Computed values

Within LDA (VWN), Ca3MgCu2 in P4/mmm (-0.5% biaxial strain in the (100) plane) is found to have a N(E) within ~0.2 eV of EF of 0.840 states/eV per atom. Within HSE06, Co2RuSi2 in I4/mmm (ε_biax = -1% in the (001) plane) is found to have a N(E) within ~0.2 eV of EF of 0.539 states/eV per atom, a strain energy per atom of 2.071 meV per atom and an average in-plane stress (σxx + σyy)/2 (tensile > 0) of -2.774 GPa. V3Ni2 in I4/mmm ([001] axis strained uniaxially by +2%) was studied in vdW-DF3-opt1, where its N(E) within ~0.2 eV of EF equals 0.905 states/eV per atom, its strain energy per atom equals 4.383 meV per atom and its uniaxial stress (tension positive) equals 6.033 GPa. Ba2CoGa in R3m was studied in PBEsol, where its N(E) within ~0.2 eV of EF equals 1.167 states/eV per atom, its Hill shear modulus equals 3.41 GPa, its Young's modulus (Voigt–Reuss–Hill average) equals 9.61 GPa, its C11 equals 34.96 GPa, its C12 equals 29.29 GPa and its C13 equals 6.68 GPa.